DFT results

Calculations on SbRh3 (space group Pm-3m, #221) (in the unit cell of VRh3) with LDA yield a DOS near E_F (about ±0.2 eV) of 0.543 states/eV per atom and an average band velocity magnitude at E_F of 3.648 10⁵ m/s.
With optB86b-vdW, we obtain for MgPb2Sn2Se5 (space group R3m, #160) (in the unit cell of MgCd2Sn2Se5) a DOS near E_F (about ±0.2 eV) of 0.030 states/eV per atom.
Calculations on TaNiB (space group Cmcm, #63) with PBEsol yield a DOS near E_F (about ±0.2 eV) of 0.347 states/eV per atom, a directionally averaged bare plasma frequency of 3.624 eV and a ρ_0λ averaged over transport directions of 15.96 10⁻¹⁶ Ω m².
Calculations on TaTiPd2 (space group P4mm, #99) with LDA yield a DOS near E_F (about ±0.2 eV) of 0.483 states/eV per atom and an average band velocity magnitude at E_F of 4.063 10⁵ m/s.
With LDA, we obtain for VTi3 (space group Fm-3m, #225) a DOS near E_F (about ±0.2 eV) of 2.002 states/eV per atom, an average band velocity magnitude at E_F of 2.812 10⁵ m/s and a largest single-site spin moment (m_max) of 0.000 Bohr magnetons.
With PBEsol, we obtain for LaAuPd2 (space group R3m, #160) a DOS near E_F (about ±0.2 eV) of 0.514 states/eV per atom, an average band velocity magnitude at E_F of 4.721 10⁵ m/s, a Hill-averaged shear modulus G_H of 22.17 GPa, a Young's modulus E in the Hill approximation of 61.69 GPa, an elastic constant C11 of 166.1 GPa and an elastic constant C12 of 88.48 GPa.
Calculations on WHfNbO6 (space group P312, #149) (in the unit cell of WHfTiO6) with rMS-RPBEl yield a DOS near E_F (about ±0.2 eV) of 0.788 states/eV per atom.
With WC, we obtain for Mg2AgZn2Hg (space group C2/m, #12) a DOS near E_F (about ±0.2 eV) of 0.266 states/eV per atom.